Computed values

Within DFT (r2SCAN), Co2ZnAl (Fm-3m) is found to have a largest local moment of 0.70 Bohr magnetons, a net magnetization of 0.00 T, an abs(P(EF)) of 0.00 % and an energy gain of the FM state over the most stable alternative spin configuration of -17.1 meV per magnetic atom.

Within DFT (r2SCAN), a Ta3Ga2N(221) slab (P4_132, #213) is found to have a surface energy γ of 2.0 J m-2.

Within SCAN, TiNbO4 (Pc, #7) is found to have a total magnetic moment per atom of 0.2 μB per atom.

Within DFT (r2SCAN), Ni12Pd4B (Im-3m, #229) is found to have a total magnetic moment per atom of 0.5 μB per atom.

Within DFT (r2SCAN), Rb3Ba5TiNb3O15(O2) (P1, #1) is found to have a volumetric mass density of 4.84 g/cc, an E_hull (compound itself excluded from the hull) of 27 meV atom⁻¹ and an energy of cohesion of 5.78 eV/atom.

Within r²SCAN+rVV10, silver tetraiodobismuthate (AgBiI4) (P4_122, #91) is found to have an E_form of -0.4 eV/atom.

Mg2CdS3 (P-3m1, #164) was studied in DFT (r2SCAN), where its E_form equals -1.3 eV/atom.

Mg3BeTe4 (Pmn21) was studied in DFT (r2SCAN), where its electronic part of the relative permittivity at the r²SCAN level equals 5.42.